DFT results

| Compound | Symmetry | Functional | Result |
|---|---|---|---|
| RbMo₃O₈ | P3̄m1, no. 164 | DFT-r2SCAN | ρ_calc 3.84 g cm⁻³; E_hull (compound itself excluded from the hull) 37 meV/atom; E_coh 5.50 eV per atom |
| Li₁₃Sb₃Te₂ | C2/m, no. 12 | DFT-PBEsol | ρ_calc 3.48 g cm⁻³ |